Calculated properties

Q: What does ωB97X-D3(BJ) give for the reactant complex of the gas-phase ligand exchange HfHF3 + AlH3 → HfH2F2 + AlH2F (singlet)?
A: The H–Al Mayer BO (additional inter-reactant bond) is 0.63 and the Hirshfeld charge of the first reactant fragment is -0.10 e.